First-principles data

α-germanium, divacancy, at the measured lattice, charge -2, spin 1, about C2h symmetry, nucleus: Ge with 4 Ge at 2.45 to 2.51 Å, 4.0 Å from the atom with the most spin, mean of 4 alike / r2SCAN on HSE06 geometries (remark: the ground state is unsure; probably depends on the cell's size; the isotropic part lacks core polarization) / a_iso(⁷³Ge): -5.90 MHz / b(⁷³Ge) (hyperfine tensor with A∥ = a + 2b): -0.67 MHz
rutile germanium(IV) oxide, N substitutional on O, charge 0, spin 1/2, about C2v symmetry, nucleus: Ge with 5 O at 1.88 to 1.89 Å and 1 N at 1.93 Å, 1.93 Å from the atom with the most spin / PBEsol on HSE06 geometries (remark: the isotropic part lacks core polarization) / a_iso(⁷³Ge): 13.9 MHz / b(⁷³Ge) (hyperfine tensor with A∥ = a + 2b): 0.33 MHz
zinc-blende SiGe in F-43m, vacancy of Ge, an ordered alloy, charge -2, spin 1, about D2d symmetry, nucleus: Ge with 4 Si at 2.41 to 2.51 Å, 2.51 Å from the atom with the most spin, mean of 4 alike / HSE06 (remark: a lower, rearranged state exists; the state is in doubt; the isotropic part lacks core polarization) / a_iso(⁷³Ge): -17.6 MHz / b(⁷³Ge) (hyperfine tensor with A∥ = a + 2b): -1.52 MHz
4H-SiC in P63mc, Ge on Si's site next to interstitial H, 4H polytype, charge 0, spin 1/2, on the quasi-cubic site of Si, about Cs symmetry, nucleus: Ge with 4 C at 1.95 to 1.96 Å, part of the defect, 2.5 Å from the atom with the most spin / PBEsol on HSE06 geometries (remark: this charge is never the stable one; the isotropic part lacks core polarization) / a_iso(⁷³Ge): -5.38 MHz / b(⁷³Ge) (hyperfine tensor with A∥ = a + 2b): -0.37 MHz
α-aluminum(III) oxide in R-3c, pair made of interstitial H and a Ge substitutional on Al, charge +1, spin 1/2, about C1 symmetry, nucleus: Ge with 5 O at 1.82 to 2.14 Å, part of the defect and with the most spin / PBEsol on HSE06 geometries (remark: this charge is never the stable one; the isotropic part lacks core polarization) / a_iso(⁷³Ge): -1300 MHz / b(⁷³Ge) (hyperfine tensor with A∥ = a + 2b): -5.83 MHz
quartz (silicon(IV) oxide) in P3₂21, pair made of a N substitutional on O and a Ge substitutional on Si, charge 0, spin 1/2, about C1 symmetry, nucleus: Ge with 3 O at 1.73 Å and 1 N at 1.80 Å, part of the defect, 1.8 Å from the atom with the most spin / DD-PBE0 on HSE06 geometries (remark: the isotropic part lacks core polarization) / a_iso(⁷³Ge): 24.5 MHz / b(⁷³Ge) (hyperfine tensor with A∥ = a + 2b): -0.71 MHz
β-gallium sesquioxide, pair made of a missing Ga atom and a Ge substitutional on Ga, charge -1, spin 1/2, on the Ga site with 4 O at a mean 1.84 Å and the Ga site with 4 O at a mean 1.84 Å, about Cs symmetry, nucleus: Ge with 6 O at 1.84 to 1.95 Å, part of the defect, 3.82 Å from the atom with the most spin / PBEsol on HSE06 geometries (remark: this charge is never the stable one; the isotropic part lacks core polarization) / a_iso(⁷³Ge): 1.72 MHz / b(⁷³Ge) (hyperfine tensor with A∥ = a + 2b): -0.05 MHz
bixbyite In2O3 in Ia-3, Ge on In's site next to interstitial F, charge +1, spin 1/2, on the In site with 6 O at a mean 2.18 Å, about C1 symmetry, nucleus: Ge with 6 O at 1.86 to 2.00 Å, part of the defect, 1.89 Å from the atom with the most spin / DD-PBE0 on HSE06 geometries (remark: a lower, rearranged state exists; the isotropic part lacks core polarization) / a_iso(⁷³Ge): 14.8 MHz / b(⁷³Ge) (hyperfine tensor with A∥ = a + 2b): 0.41 MHz